First-principles data

Q: What does HSE06@PBE give for Ge2 Mg1 N4 Sn1 (space group Cm, monoclinic) (pressurized to 20 GPa)?
A: The calculated smallest direct gap is 2.166 eV.

Task: estimate the PW91 result for S1 Se1 W1 (space group P-6m2, hexagonal).
Answer: hole mass (harmonic mean over directions) 0.707 m_e